At the GGA-PBEsol level, zinc-blende Si₀.₅Ge₀.₅ (remark: doubtful) shows a ΔE_mix vs. Fd3̄m Si and Fd3̄m Ge of 25.40 meV per atom.